Simulation summary

PBEsol predicts that MoSi$_{2}$Ti$_{3}$ (No. 65) has a N(E) within ~0.2 eV of E$_{F}$ of 0.826 states/eV per atom, a G$_{H}$ of 72.39 GPa, a Hill-averaged Young's modulus of 189.8 GPa, a polycrystalline Poisson's ratio ν (Hill average) of 0.311, a longitudinal sound velocity v$_{l}$ (polycrystalline) of 6.859 km s⁻¹ and a polycrystalline transverse sound velocity of 3.591 km s⁻¹.
HISS gives Au$_{7}$V (No. 225) a N(E) within ~0.2 eV of E$_{F}$ of 0.285 states/eV per atom, a spin polarization around the Fermi energy of -2.80 % and a largest single-site spin moment (m$_{max}$) of 2.691 μB.
r2SCAN-L gives CoNiCuAl2 (P3m1) (+3% shear strain between [0001] and [1-100]) a N(E) within ~0.2 eV of E$_{F}$ of 0.572 states/eV per atom, an elastic strain energy of 1.774 meV/atom and a shear stress component of 1.459 GPa.
HSE06 gives BaY2Se3 (P-3m1) (on the lattice of BaLa2Se3) a N(E) within ~0.2 eV of E$_{F}$ of 0.386 states/eV per atom.